Calculated properties

We ran GGA-PBEsol on Mn substituting for Si at the coincidence interface of C54 TiSi2(001) with Ru(0001) (one solute atom per 0.79 nm², matched at 1:3 surface cells, rotated by 29.9°, Ru strained by 2% and 1.4%, with a the shortest axis and c the longest) (remark: the same calculation in r2SCAN missed its lab check; an idealized interface, with no sites tried inside the Ru; the conductor would break within itself first) and found that its ΔW_sep per solute atom (Rice-Wang), solute on the Ru fracture surface, negative for embrittlement is 0.70 eV.
We ran r2SCAN+rVV10 on the etch step *InF + HF(g) → *InF-F + H (on 1 As) (HF splitting its H-F bond; once the site has reacted with 1 HF) on bare In0.5Ga0.5As(110) (1.46 nm² cell) (remark: not checked against measurements; a higher saddle may lie on the way; the alloy is an ordered stand-in; the saddle covers only a later part of the step) and found that its Ea (from the adsorbed state) is 1.06 eV and its transition state energy ETS referenced to the free reactants is -0.20 eV.
We ran r²SCAN on Bi on Al's site in Ru2Al3 (I4/mmm) (the lowest of the inequivalent sites) and found that its q_Bader(Bi) is 0.28 e, its atomic magnetic moment of bismuth is 0 μB, its relaxation volume is 10.5 Å3, its minimum Bi-Ru distance is 2.69 Å and its minimum Bi-Al distance is 2.89 Å.
When the etch step (*O)2Si(OH)2 + H2O(g) → (*O)Si(OH)3 + *OH (H2O breaking the Si-O back bond; once the site has reacted with 1 H2O) on amorphous SiO2 with 1.4 free OH per nm² (at the Si that starts bonded to O at 1.61, O at 1.62, O at 1.63 and O at 1.63 Å, whose 1.63 Å bond breaks, 1.45 nm² cell) is calculated with r2SCAN+rVV10 (remark: this method missed its lab check on barriers; a higher saddle may lie on the way; one patch of a glass that a learned potential made; one site of one small amorphous model; the surface is metastable, as it has a lower form), the Ea (from the adsorbed state) is 1.45 eV, the transition state energy ETS referenced to the free reactants is 0.77 eV and the backward activation energy Ea,b is 1.03 eV.
When Pt_6 on β-Si3N4(10-10) (4.5 NH2 nm⁻² and 4.5 NH nm⁻²) (before reaction with the surface) is calculated with rev-vdW-DF2 (remark: the same calculation in r2SCAN+rVV10 missed its lab check; an atom lies within the surface; a lower flat form between the capping groups may have been missed; rests on an intact structure that is metastable against reacting with the surface; the flat form isn't level), the E(heaped or upright) − E(flat-lying) is 0.44 eV.
When the (11-26)[1-100] symmetric tilt grain boundary in hcp Hf is calculated with PBEsol + Landauer transport (remark: the same calculation in r2SCAN missed its lab check; a lower structure may exist), the areal resistance is 1.54 fΩ m², the average reflection probability R is 47.5 % and the Landauer conductance per unit area is 0.3096 ×10¹⁵ S/m².
We ran DD-r2SCAN on the Ga_Zn–V_Zn center in zinc oxide (spin state with total moment 2 μB for defect charge +1 and 1 μB for defect charge 0) (remark: the carrier changes its orbital on the way; such barriers missed their lab check, and real ones can be far lower) and found that its Marcus electron-capture barrier, q = +1 is 0.67 eV and its Marcus-theory energy barrier to hole capture, initial charge 0 is 0.00 eV.
When diffusion of the Al self-interstitial along the coincidence interface of RuAl(110) with Si-terminated 3C-SiC(111) (commensurate 13:20 interface supercell, rotated 16.1°, SiC strained 0.8%/-1.3%) is calculated with r²SCAN (remark: this method missed its lab check; an idealized interface; the defect's lowest form includes an antisite, and might come apart), the point-defect segregation energy from bulk RuAl (negative if exothermic) is -3.20 eV.
We ran rev-vdW-DF2//r2SCAN+rVV10 on the etch step *SH + *SH → *S + H2S(g) (H2S forming from SH and a neighbouring SH; once the site has reacted with 2 HBr) on bare zinc-blende ZnS(110) (1.22 nm² cell) (remark: not checked against measurements; the initial surface may have a lower form) and found that its kinetic barrier is 1.04 eV and its Ea,rev (from the adsorbed products) is 1.00 eV.
We ran rev-vdW-DF2//r2SCAN+rVV10 on the removal of one surface atom as GaCl3(g) on originally adsorbate-free amorphous InGaZnO4 following an uptake of 3.4 HCl per nm² (surface area of 1.16 nm² per cell) (remark: not checked against measurements; a rebuilt layer, which a real surface needn't reach; an upper bound; one patch of a glass that a learned potential made) and found that its minimum removal energy over the sites sampled, any ligands coming from the surface is 4.88 eV.
We ran HSE06-D3(BJ)//r2SCAN+rVV10 on the etch step *AlF + *O + HF(g) + HF(g) → *AlF-F + *O-H + HF(g) (HF splitting its H-F bond over AlF and O, with a second HF as the proton's relay) on amorphous Al2O3 with 7.2 F per nm² (at a site with one Al that starts bonded to F at 1.78, O at 1.80, O at 1.88, O at 1.88 and O at 1.88 Å, 1.11 nm² cell) (remark: not checked against measurements; a better way to the gas may need less; one patch of a glass that a learned potential made; one site of one small amorphous model; the surface is metastable, as it has a lower form) and found that its desorption energy E_des of the volatile product is 0.82 eV.
We ran RPBE on rescaled rev-vdW-DF2 geometries on hydrogen ingress at the (100) face of rhodium (H_ads → H_sub for the weakest-bound of 6 adatoms per cell (10.4 atoms nm⁻²), minimum-energy sites, subsurface site taken within the first 2.15 Å, coadsorbates staying on the surface) (remark: not checked against measurements; the saddle leads to a state with another adatom moved) and found that its overall barrier height excluding zero-point energy is 0.97 eV.
When Ti segregated at the Σ9 (221)[1-10] symmetric tilt grain boundary in fcc Ir (solute swapped for an Ir atom 2.4 Å from the plane of the boundary, one per 0.89 nm² of boundary area) is calculated with r²SCAN (remark: this method missed its lab check), the impurity segregation energy with respect to the substitutional position in bulk Ir (negative = attractive) is 0.29 eV.
We ran RPBE//r2SCAN+rVV10 on the reaction GeH3Cl(g) → GeH3* + Cl* (dissociative adsorption) at two neighbouring rebonded atoms at a step's foot (bare Si and bare Si) on otherwise hydrogen-terminated Si(001) 2x1 surface with rebonded SB-type steps (A = 4.73 nm² per surface cell) (remark: r2SCAN+rVV10 missed its lab check on barriers; a lower path may exist) and found that its Ea from the adsorbed state is 0.13 eV, its relative energy of the transition state (zero = separated reactants) is 0.17 eV, its ΔE‡_rev is 2.55 eV and its energetic span of the reaction path (largest rise from any state to a later one) is 0.17 eV.
When the Ti_In defect in tetragonal InAlP2 (No. 115) is calculated with DD-RSH-CAM (remark: less sure for a partly filled d or f shell; this method missed its lab check), the (1+/0) charge transition level above the VBM is 0.50 eV, the (1+/0) charge transition level below the CBM is 1.88 eV, the (0/1-) charge transition level above the VBM is 1.82 eV and the (0/1-) charge transition level below the CBM is 0.56 eV.
When W diffusion along the Σ3 (110) twist grain boundary in bcc Mo is calculated with GGA-PBEsol (remark: the same calculation in r2SCAN missed its lab check), the migration energy of the substitutional tungsten–molybdenum vacancy complex along [1-12] is 1.23 eV and the migration energy of the substitutional tungsten–molybdenum vacancy complex along [1-1-1] is 1.09 eV.
When an O atom (bonded to 3 Ga at 1.92 to 2.00 Å) in amorphous ternary oxide containing indium and gallium in a mole ratio of 2 to 1 (defect-free quenched configuration #6) is calculated with r²SCAN (remark: such values missed their lab check; a learned potential made the glass; the sign means little, as η is near 1), the oxygen-17 quadrupolar coupling C_Q is -2.11 MHz and the electric-field-gradient (EFG) asymmetry η is 0.94.
When an O atom (bonded to 3 Ga; 3.07 Å from the defect) at interstitial H (charge +1; as a hydroxyl; nearest metals Ga at 2.4 Å, Ga at 2.4 Å, Ga at 2.6 Å, Zn at 2.7 Å and Zn at 3.1 Å) in amorphous ternary oxide containing gallium and zinc in a mole ratio of 5 to 1 is calculated with HSE06 on r2SCAN geometries (remark: such values missed their lab check; a learned potential made the glass), the oxygen-17 quadrupolar coupling C_Q is 5.95 MHz.
When the reaction TiH2* + F* + H2(g) → TiH3* + HF(g) at a top Ti atom (originally bonded to 4 O and 2 F) on fluorinated anatase TiO2(101) surface bearing 10.3 F per nm² (surface area of 1.16 nm² per cell) is calculated with rev-vdW-DF2//r2SCAN+rVV10 (remark: not checked against measurements; a state may be metastable), the energy of reaction for ligand uptake is 2.48 eV.
When an Er atom occupying an In lattice site in AlIn3As4 (P-43m) (an ordered alloy) is calculated with r2SCAN+rVV10 with HSE06 band edges, the only stable charge state q is 0.00 e.
When an O atom (neighbours Ga at 1.89 Å (which has 4 O), In at 2.19 Å (5 O), In at 2.20 Å (5 O), In at 2.51 Å (6 O)) in non-crystalline In–Ga–Zn oxide with [In]:[Ga]:[Zn] = 10:1:1 (defect-free quenched configuration #5) is calculated with LAK ΔSCF on r2SCAN geometries (remark: not checked against measurements; a learned potential made the glass), the ΔBE(O 1s) relative to the O mean in the defect-free film is 0.30 eV.
We ran rev-vdW-DF2 on Sb_2 on bare Ge(100)-p(2×2) with tilted (buckled) dimers (most stable configuration found, no reaction with the surface) (remark: the same calculation in r2SCAN+rVV10 missed its lab check; may include a change of the surface itself; the intact adatom is only metastable; a cluster changed between flat and heaped in this method) and found that its island binding energy per atom with respect to well-separated adatoms (> 0 if bound) is 0.38 eV and its energy required to detach a single atom from the cluster onto the bare surface as an isolated adatom is 0.75 eV.
When a neutral In atom on Si's site in clean strained-Si (001) surface (2×1, +3.0% in-plane strain) (A = 2.51 nm² per surface cell) is calculated with HSE06-D3(BJ)//r2SCAN+rVV10 (remark: r2SCAN+rVV10 missed its lab check; a bare dimer is flat rather than buckled in some state; a structure isn't fully relaxed; includes a rearrangement of the surface; its electronic state is in doubt; on this stretched face a flat dimer may be lower; the reference has a trapped carrier, so it depends on that one's depth), the E_seg, 9th → 2nd layer (negative if favorable) is -0.97 eV, the energy of the atom in the third layer under a dimer row relative to the ninth layer is -0.92 eV and the E_seg, 9th → 4th layer, under a dimer row (negative if favorable) is -1.47 eV.
We ran ωB97M-V/SMD//B3LYP-D4 on Zn–O bond scission in Zn(OH)(H2O)2–OGa(OH)2(H2O) by the HF2⁻ ion in water (cluster model of In-, Ga-, Zn- or Sn-based oxides like IGZO or ITO) (3 additional explicit H₂O, etchant at 1 mol L⁻¹, path starting with binding of the new group at the metal center) (remark: this method missed its lab check; in ωB97M-V/SMD it lies below a neighboring minimum, so is no barrier from that side; includes the metal's uptake of water; the metal may hold too few waters; forms with a further bridge, which can be much lower, were left out) and found that its ΔG(separated reactants → Zn-O cleavage TS3) at 25 °C is -14.0 kJ mol⁻¹.